Calculated properties

Formula & Space group & Case & Theory & Result & expt. \\
\hline
NaHS & No. 11 & fixed NaHSe cell & DFT-HSE06 & computed lowest direct bandgap 3.945 eV & - \\
Ca2TiO4 & No. 139 & - & DFT-PBEsol & computed lowest direct bandgap 2.196 eV & - \\
Sr2OSe & No. 129 & - & DFT-HSE06 & computed lowest direct bandgap 3.472 eV & - \\
Cd2Al2Se3Te2 & No. 164 & fixed Mg2Al2Se3Te2 cell & DD-r²SCANH & computed lowest direct bandgap 2.002 eV & - \\
C4H2N10O7 & No. 7 & under 3 GPa pressure & DD-PBE0 & computed lowest direct bandgap 4.218 eV & - \\
Tl2Li2SeTe & P4mm & - & vdW-DF3-opt1 & computed lowest direct bandgap 1.370 eV & - \\
Nb2O5 & No. 51 & +2% (001) biaxial strain & TASK & computed lowest direct bandgap 2.808 eV & unstrained Nb2O5 (orthorhombic, Pbam): band gap = 3.5 eV \\
H-type La2Si2O7 & - & ε_[010] = +1.5%, uniaxial & AM05 & computed lowest direct bandgap 4.702 eV & - \\
Ga2SSe2 & I41md & at 2 GPa & WC & computed lowest direct bandgap 1.870 eV & - \\
Hf2PtS2Se4 & No. 8 & - & LAK & computed lowest direct bandgap 1.436 eV & - \\
SbCl5 & P63/mmc & - & MS0 & computed lowest direct bandgap 2.391 eV & - \\
LaAlRu2O6 & R3 & - & MN15-L & computed lowest direct bandgap 0.591 eV & - \\
K2AgAuSe2 & C2/m & - & DFT-HSE06 & computed lowest direct bandgap 3.072 eV; directional harmonic mean hole mass ⟨1/mh*⟩⁻¹ 0.853 m₀ & - \\
Al2NP & No. 31 & - & DFT-HSE06 & computed lowest direct bandgap 1.041 eV & - \\
chalcopyrite AuInS2 & - & fixed AgInS2 cell & DFT-HSE06 & computed lowest direct bandgap 0.282 eV & - \\
CaMgMo2N6 & No. 1 & +1% (010) biaxial strain & HSE06@PBE & computed lowest direct bandgap 1.154 eV & - \\